First-principles data

Hf2GaN (space group P6_3/mmc) was studied in PBEsol, where its C33 equals 276.3 GPa, its C44 equals 124.3 GPa, its Hill-averaged Poisson ratio equals 0.239, its speed of sound (longitudinal, polycrystalline) equals 5.111 km/s, its polycrystalline transverse sound velocity equals 2.992 km/s and its θ_D from elastic constants equals 399.4 K. TaW6Ru (space group P4/mmm) was studied in PBEsol, where its C33 equals 470.3 GPa, its C44 equals 133.7 GPa, its Hill-averaged Poisson ratio equals 0.315, its speed of sound (longitudinal, polycrystalline) equals 5.105 km/s, its polycrystalline transverse sound velocity equals 2.653 km/s and its θ_D from elastic constants equals 353.4 K. Within r2SCAN+rVV10, tungsten oxytetrachloride (space group I4) (remark: doubtful: two programs disagree under rev-vdW-DF2) is found to have a C33 of 84.03 GPa. β-cristobalite silica (space group I-42d) was studied in PBEsol+D3(BJ), where its C33 equals 84.19 GPa, its C44 equals 21.86 GPa, its Hill-averaged Poisson ratio equals 0.078, its speed of sound (longitudinal, polycrystalline) equals 5.175 km/s, its polycrystalline transverse sound velocity equals 3.500 km/s and its θ_D from elastic constants equals 467.4 K. In experiments on SiO2 (amorphous), the Poisson's ratio is 0.17, the longitudinal speed of sound is 5950 m/s (approximate, in silica optical fiber) and the Debye temperature is 499.3 K (298 K, from elastic constants, resonance). In experiments on SiO2 (amorphous, vitreous silica), the transverse speed of sound is 3750 m/s (ultrasonics). Within r2SCAN, AgAl2Se4 (space group P-42m) is found to have a C33 of 53.23 GPa, a C44 of 14.42 GPa, a Hill-averaged Poisson ratio of 0.342, a speed of sound (longitudinal, polycrystalline) of 3.603 km/s, a polycrystalline transverse sound velocity of 1.766 km/s and a θ_D from elastic constants of 200.9 K. Within WC, TiZnPb2 (space group P4/mmm) is found to have a C33 of 121.0 GPa, a C44 of 22.64 GPa, a Hill-averaged Poisson ratio of 0.379, a speed of sound (longitudinal, polycrystalline) of 3.099 km/s, a polycrystalline transverse sound velocity of 1.367 km/s and a θ_D from elastic constants of 165.0 K. Within HSE06, V2MoGe2 (space group P4/mbm) is found to have a C33 of 294.2 GPa, a C44 of 122.8 GPa, a Hill-averaged Poisson ratio of 0.281, a speed of sound (longitudinal, polycrystalline) of 6.544 km/s, a polycrystalline transverse sound velocity of 3.613 km/s and a θ_D from elastic constants of 495.7 K. SrSnZr2O6 (space group R3) was studied in PBEsol, where its C33 equals 61.83 GPa, its C44 equals 35.29 GPa, its Hill-averaged Poisson ratio equals 0.312, its speed of sound (longitudinal, polycrystalline) equals 4.888 km/s, its polycrystalline transverse sound velocity equals 2.554 km/s and its θ_D from elastic constants equals 342.0 K. Within PBEsol, LaCuP (space group P6_3/mmc) (on the lattice of LaPdP) is found to have a C33 of 107.7 GPa, a C44 of 56.38 GPa, a Hill-averaged Poisson ratio of 0.247, a speed of sound (longitudinal, polycrystalline) of 4.761 km/s, a polycrystalline transverse sound velocity of 2.758 km/s and a θ_D from elastic constants of 333.5 K. Within r2SCAN, PdAgSn4 (space group P4/mmm) is found to have a C33 of 88.48 GPa, a C44 of 9.50 GPa, a Hill-averaged Poisson ratio of 0.419, a speed of sound (longitudinal, polycrystalline) of 3.387 km/s, a polycrystalline transverse sound velocity of 1.265 km/s and a θ_D from elastic constants of 148.1 K. Sr2SeI2 (space group R-3m) (on the lattice of Sr2TeI2) was studied in BEEF-vdW, where its C33 equals 7.54 GPa, its C44 equals 1.15 GPa and its Hill-averaged Poisson ratio equals 0.260. Within r2SCAN, Ca6SnSiO2 (space group P4/mmm) is found to have a C33 of 130.9 GPa, a C44 of 54.22 GPa, a Hill-averaged Poisson ratio of 0.173, a speed of sound (longitudinal, polycrystalline) of 6.440 km/s, a polycrystalline transverse sound velocity of 4.050 km/s and a θ_D from elastic constants of 476.1 K. Ta2PtNiCu2Al2 (space group P-4m2) was studied in HSE06, where its C33 equals 242.1 GPa, its C44 equals 86.17 GPa, its Hill-averaged Poisson ratio equals 0.366, its speed of sound (longitudinal, polycrystalline) equals 4.834 km/s, its polycrystalline transverse sound velocity equals 2.219 km/s and its θ_D from elastic constants equals 307.1 K. Within PBEsol, Sc2CoIn8 (space group P4/mmm) is found to have a C33 of 124.3 GPa, a C44 of 27.19 GPa, a Hill-averaged Poisson ratio of 0.308, a speed of sound (longitudinal, polycrystalline) of 3.924 km/s, a polycrystalline transverse sound velocity of 2.068 km/s and a θ_D from elastic constants of 249.4 K. Within HSE06, V5RuGe2 (space group P-4m2) is found to have a C33 of 472.6 GPa, a C44 of 103.9 GPa, a Hill-averaged Poisson ratio of 0.274, a speed of sound (longitudinal, polycrystalline) of 6.994 km/s, a polycrystalline transverse sound velocity of 3.901 km/s and a θ_D from elastic constants of 550.2 K. Al2S3 (space group I41md) was studied in HSE06, where its C33 equals 58.64 GPa, its C44 equals 22.96 GPa, its Hill-averaged Poisson ratio equals 0.237, its speed of sound (longitudinal, polycrystalline) equals 5.465 km/s, its polycrystalline transverse sound velocity equals 3.209 km/s and its θ_D from elastic constants equals 367.0 K. Within PBEsol, Ba4MgIn3 (space group R-3m) is found to have a C33 of 55.81 GPa, a C44 of 11.96 GPa, a Hill-averaged Poisson ratio of 0.256, a speed of sound (longitudinal, polycrystalline) of 2.872 km/s, a polycrystalline transverse sound velocity of 1.646 km/s and a θ_D from elastic constants of 163.6 K. lead metastannate (space group R-3) (on the lattice of CaSnO3) was studied in AM05, where its C33 equals 24.14 GPa, its C44 equals 36.58 GPa, its Hill-averaged Poisson ratio equals 0.338, its speed of sound (longitudinal, polycrystalline) equals 3.281 km/s, its polycrystalline transverse sound velocity equals 1.623 km/s and its θ_D from elastic constants equals 226.8 K. Within HSE06, WRh3 (space group P6_3/mmc) is found to have a C33 of 584.6 GPa, a C44 of 139.4 GPa, a Hill-averaged Poisson ratio of 0.300, a speed of sound (longitudinal, polycrystalline) of 5.994 km/s, a polycrystalline transverse sound velocity of 3.205 km/s and a θ_D from elastic constants of 444.1 K. Within PBEsol, YSb2 (space group P4/nmm) is found to have a C33 of 112.7 GPa, a C44 of 3.27 GPa and a Hill-averaged Poisson ratio of 0.382. Within PBEsol, Zr6WPd (space group I4/mmm) (on the lattice of Nb6WPd) is found to have a C33 of 239.5 GPa, a C44 of 69.02 GPa, a Hill-averaged Poisson ratio of 0.420, a speed of sound (longitudinal, polycrystalline) of 4.936 km/s, a polycrystalline transverse sound velocity of 1.831 km/s and a θ_D from elastic constants of 240.9 K. CdMg5Se6 (space group P3m1) was studied in r2SCAN, where its C33 equals 84.77 GPa, its C44 equals 15.09 GPa, its Hill-averaged Poisson ratio equals 0.346, its speed of sound (longitudinal, polycrystalline) equals 4.479 km/s, its polycrystalline transverse sound velocity equals 2.175 km/s and its θ_D from elastic constants equals 243.7 K. C4Cl3CoO4Ge (space group R3) (on the lattice of C4Cl3CoO4Si) was studied in HSE06+D3(BJ), where its C33 equals 24.68 GPa, its C44 equals 4.71 GPa and its Hill-averaged Poisson ratio equals 0.313. Mn2FeZnC (space group P4/mmm) was studied in PBEsol, where its C33 equals 401.6 GPa, its C44 equals 79.30 GPa, its largest single-site spin moment (m_max) equals 2.236 μB, its Hill-averaged Poisson ratio equals 0.299, its speed of sound (longitudinal, polycrystalline) equals 5.922 km/s and its polycrystalline transverse sound velocity equals 3.173 km/s. Within PBEsol, ordered Sr0.25Ca0.75Au (space group P3m1) is found to have a C33 of 17.94 GPa, a C44 of 10.26 GPa, a Hill-averaged Poisson ratio of 0.367, a speed of sound (longitudinal, polycrystalline) of 2.377 km/s, a polycrystalline transverse sound velocity of 1.089 km/s and a θ_D from elastic constants of 119.0 K. Sc4Sb2GeP (space group P-3m1) was studied in PBEsol, where its C33 equals 131.8 GPa, its C44 equals 70.59 GPa, its Hill-averaged Poisson ratio equals 0.301, its speed of sound (longitudinal, polycrystalline) equals 5.085 km/s, its polycrystalline transverse sound velocity equals 2.713 km/s and its θ_D from elastic constants equals 323.7 K. Within rVV10, TiZrTaSe6 (space group P3m1) is found to have a C33 of 49.02 GPa, a C44 of 13.55 GPa and a Hill-averaged Poisson ratio of 0.240. Within r2SCAN, Ba2SrTlO (space group P4/mmm) is found to have a C33 of 65.87 GPa, a C44 of 25.32 GPa, a Hill-averaged Poisson ratio of 0.254, a speed of sound (longitudinal, polycrystalline) of 3.230 km/s, a polycrystalline transverse sound velocity of 1.854 km/s and a θ_D from elastic constants of 194.1 K. Within PBEsol, In4NAs3 (space group P3m1) (on the lattice of In4NP3) is found to have a C33 of 157.8 GPa, a C44 of 15.05 GPa, a Hill-averaged Poisson ratio of 0.404, a speed of sound (longitudinal, polycrystalline) of 4.283 km/s, a polycrystalline transverse sound velocity of 1.722 km/s and a θ_D from elastic constants of 204.9 K. Within r2SCAN, Ta3W2 (space group I4/mmm) is found to have a C33 of 341.3 GPa, a C44 of 52.90 GPa, a Hill-averaged Poisson ratio of 0.386, a speed of sound (longitudinal, polycrystalline) of 4.254 km/s, a polycrystalline transverse sound velocity of 1.835 km/s and a θ_D from elastic constants of 239.9 K. Experiment gives Ta0.60W0.40 (alloy, A2 (bcc), Im-3m) a Debye temperature of 291 K (calorimetric, low-temperature limit). K2CuAuC4 (space group P4/mmm) was studied in PBEsol, where its C33 equals 408.3 GPa, its C44 equals 1.90 GPa and its Hill-averaged Poisson ratio equals 0.289. Within PBEsol, hexagonal InGaO3 (space group P63/mmc) (on the lattice of InAlO3) is found to have a C33 of 347.9 GPa, a C44 of 97.74 GPa, a Hill-averaged Poisson ratio of 0.350, a speed of sound (longitudinal, polycrystalline) of 6.991 km/s, a polycrystalline transverse sound velocity of 3.355 km/s and a θ_D from elastic constants of 506.1 K.